Calculated properties

r2SCAN run on amorphous In-Ga-Zn oxide (In:Ga:Zn = 3:1:2), O atom (neighbours Ga at 1.83 Å (which has 5 O), In at 2.09 Å (5 O), In at 2.10 Å (5 O); 3.17 Å from the defect) at an O vacancy holding one H (charge +1; as H on metal; the missing O was bonded to 4 In; nearest metals In at 2.0 Å, In at 2.3 Å, In at 2.4 Å, In at 2.4 Å and In at 3.4 Å) (remark: such values missed their lab check; a learned potential made the glass; the structure isn't a minimum in HSE06; includes a lasting rearrangement of the glass) finished: nuclear quadrupole coupling constant C_Q of ¹⁷O = 4.27 MHz, electric-field-gradient (EFG) asymmetry η = 0.10
r2SCAN run on melt-quenched amorphous InGaZnO4 (quench rate 270 K/ps), O atom (bonded to 1 Ga and 2 Zn; 2.74 Å from the defect) at an O vacancy holding one H (charge +1; as H on metal; the missing O was bonded to 1 Ga and 3 Zn; nearest metals Ga at 1.8 Å, Zn at 2.1 Å, Zn at 2.3 Å, Zn at 2.8 Å and Zn at 2.9 Å) (remark: such values missed their lab check; a learned potential made the glass) finished: nuclear quadrupole coupling constant C_Q of ¹⁷O = 4.63 MHz, electric-field-gradient (EFG) asymmetry η = 0.72